* first transition state encountered when liquid water cleaves the Ga-As bond of Ga(OH)2(H2O)-AsH2 (a cluster representing GaAs), 1 further explicit water, in pure water, hydrolysis; at this point: 3 H transfers: ωB97M-V/SMD//B3LYP-D4 Ga-As Wiberg bond order (bond to the leaving group) 0.77, intrinsic atomic orbital charge on the central Ga 1.14 e, intrinsic atomic orbital charge on the leaving As 0.07 e